DFT results

[PBE+D3(BJ)] Re₃MoTe₈ (space group Pm): mean Re–neighbor distance (8 nearest neighbors) = 2.765 Å